Calculated properties

1. BeHgZnTe3 (Cm, monoclinic): DFT (r2SCAN) mean bond length between the Be site and its 4 nearest neighbours 2.483 angstrom
2. CdBeSSe (Cm, monoclinic): DFT-PBE mean bond length between the Be site and its 4 nearest neighbours 2.250 angstrom